With DFT-r2SCAN, we obtain for YNiC (space group P4_2/mmc) a resistivity–mean free path product along the worst axis of 150 ×10⁻¹⁶ Ω m².
Calculations on Mg8RhPd2 (space group Immm) with DFT-r2SCAN yield a resistivity–mean free path product along the worst axis of 18.5 ×10⁻¹⁶ Ω m².
Calculations on ordered Sr0.5Ca0.5YS2 (space group P2/m) with DFT-r2SCAN yield a resistivity–mean free path product along the worst axis of 24.6 ×10⁻¹⁶ Ω m².
With DFT-r2SCAN, we obtain for CaPd5Ge2 (space group Immm) a resistivity–mean free path product along the worst axis of 29.4 ×10⁻¹⁶ Ω m².